Computed values

At the rev-vdW-DF2 level, titanium replacing one silicon atom in the topmost atomic plane of the cobalt/silicon-terminated (100) surface of CoSi (remark: this method missed its lab check on pure metals) shows a segregation energy E_seg with respect to the same type of site at a depth of 4.4 Å (negative if this site is favoured) of 0.03 eV.